[r2SCAN+rVV10] amorphous Si45Al41Zr14 oxide (remark: a learned potential made the glass): harmonic specific heat at 100 K = 0.234 J/g·K, harmonic specific heat at 150 K = 0.377 J/g·K, harmonic specific heat at 200 K = 0.498 J/g·K, harmonic specific heat at 250 K = 0.597 J/g·K, harmonic specific heat at 300 K = 0.678 J/g·K, harmonic specific heat at 400 K = 0.795 J/g·K